At the DFT-PBEsol level, Mn4BC in I422 shows a cell volume per atom of 8.3 Å³/atom.